Calculated properties

At the PBEsol level, randomly distributed substitutional Si on Al sites in rhodium aluminide in Pm-3m (defect-to-lattice-site ratio 2.8:100, corresponding to 6% of the aluminum positions) shows an RMS atomic displacement from lattice sites of 0.03 angstrom and a maximum principal strain of any cell against the equal-volume ideal crystal, uncertainty up to 2 percentage points of 0.2 %.
At the PBEsol level, randomly distributed substitutional Zn on Al sites in copper dialuminide in I4/mcm (defect-to-lattice-site ratio 11.9:100, corresponding to 18% of the aluminum positions) shows an RMS atomic displacement from lattice sites of 0.03 angstrom and a maximum principal strain of any cell against the equal-volume ideal crystal, uncertainty up to 2 percentage points of 2.9 %.
According to PBEsol, anti-site disordering in triniobium aluminide in Pm-3n (long-range atomic order 0.00, ordered limit 1, random limit 0) has an RMS atomic displacement from lattice sites of 0.17 angstrom and a maximum principal strain of any cell against the equal-volume ideal crystal, uncertainty up to 2 percentage points of 2.6 %.
At the PBEsol level, randomly distributed substitutional In on Mo sites in molybdenum in Im-3m (defect-to-lattice-site ratio 12.0:100) shows an RMS atomic displacement from lattice sites of 0.09 angstrom and a maximum principal strain of any cell against the equal-volume ideal crystal, uncertainty up to 2 percentage points of 0.1 %.
At the PBEsol level, randomly distributed substitutional Mo on Cu sites in copper in Fm-3m (5.8 defects per 100 lattice sites, initialized ferromagnetically) (remark: relaxed without spin) shows an RMS atomic displacement from lattice sites of 0.06 angstrom and a maximum principal strain of any cell against the equal-volume ideal crystal, uncertainty up to 2 percentage points of 0.5 %.
According to PBEsol, randomly distributed substitutional Cl on Co sites in cobalt disilicide in Fm-3m (defect-to-lattice-site ratio 2.9:100, corresponding to 9% of the cobalt positions) (remark: many defects may have changed form on relaxing) has an RMS atomic displacement from lattice sites of 0.20 angstrom and a maximum principal strain of any cell against the equal-volume ideal crystal, uncertainty up to 2 percentage points of 0.8 %.
At the PBEsol level, randomly placed Ru atoms on Rh sites in Rh in Fm-3m (12.0 per 100 lattice sites) shows an RMS atomic displacement from lattice sites of 0.02 angstrom and a maximum principal strain of any cell against the equal-volume ideal crystal, uncertainty up to 2 percentage points of 0.1 %.